Computed values

| Crystal | Symmetry | System | Method | Result |
|---|---|---|---|---|
| AsAu2CuTe4 | I-42m | - | MACE-MPA-0 (machine-learned potential) | cell volume per atom 30.3 A^3/atom |
| BeS3Zn2 | Imm2 | at a pressure of 6 GPa | PBEsol | cell volume per atom 16.4 A^3/atom |
| AlReSn | I4mm | - | r²SCAN | electron effective mass 0.40 m_e |
| Be3Mg3S5Te | P3m1 | - | SCAN+rVV10 | electron effective mass 0.60 m_e |
| AlC2Hf4P | P-6m2 | - | r²SCAN | DOS near EF (about ±0.2 eV) 0.360 states/eV per atom |
| Al2FeSi | P63/mmc | - | HSE06 | cell volume per atom 12.9 A^3/atom |
| Br4Cs2F2GeSn | Pm | - | PET-MAD-S 1.6+D3(BJ) (machine-learned potential) | cell volume per atom 29.9 A^3/atom |
| MgZn3O4 | P-43m | at 4 GPa | r²SCAN | lattice thermal conductivity at room temperature, averaged over x, y and z 32.22 W/(m K); orientation-averaged phonon thermal conductivity at room temperature for isotopically pure material 35.47 W/(m K) |